Simulation summary

When the reaction Ir(C2H4)2(acac)* → Ir(CH3C(O)CC(CH3)O)(C2H4)2* + H* on Ir(211) precovered with 7.7 O per nm² (1.82 nm² cell, acac: acetylacetonate) is calculated with RPBE//rev-vdW-DF2 (remark: the reactant is unbound in this method, so this means little), the activation barrier relative to the adsorbed reactant is 2.41 eV. We ran rev-vdW-DF2 on the reaction Ru(dmbd)(CO)3* → Ru(dmbd)(CO)2* + CO* on Ru(0001) precovered with 7.5 CO per nm² (1.59 nm² cell, dmbd: 2,3-dimethylbutadiene) (remark: this method missed its lab check on clean surfaces' barriers) and found that its activation barrier relative to the adsorbed reactant is 0.21 eV, its apparent activation energy relative to the gas-phase reactant is -3.11 eV and its TS energy shift, covered minus clean surface, gas-referenced is 0.45 eV. We ran rev-vdW-DF2 on the decomposition of surface-bound N2O to surface-bound NO and N on Mo(110) with 10.7 coadsorbed CO per nm² (1.12 nm² surface supercell) (remark: this method missed its lab check on clean surfaces' barriers; an adsorbed state may be short-lived; the barrier may be too high, as the path starts above the reactants' lowest state) and found that its activation barrier relative to the adsorbed reactant is 0.60 eV.